Calculated properties

TiTc (Pm-3m) (species: Si) was studied in r2SCAN, where its energy released on reacting with solid Si equals 1.63 eV per Si atom and its mass of Si taken up in step 1 relative to initial sample mass equals 19.3 %. Within r2SCAN, double perovskite Ba2LuNbO6 is found to have an energy released on reacting with solid Si of 1.09 eV per Si atom and a mass of Si taken up in step 1 relative to initial sample mass of 8.1 %. Within r2SCAN, barium yttrium tantalum oxide (Ba2YTaO6) (I4/m, #87) is found to have an energy released on reacting with solid Si of 0.70 eV per Si atom and a mass of Si taken up in step 1 relative to initial sample mass of 8.1 %.